ωB97M-V/SMD//B3LYP-D4 predicts that Si–Si bond oxidation in Si(SiH$_{3}$)F$_{2}$-SiH$_{3}$ (Si cluster model) by aqueous HO$_{2}$⁻ (1 extra explicit H2O, 1 M etchant, multistep oxidation) (remark: this method missed its lab check; no saddle was found, so a constrained structure stands in for it; with so few waters the separated reactants lie too high, so the etchant seems too reactive) has an electronic energy of the first transition state relative to the separated reactants (Si-O forms) of -31.0 kJ/mol.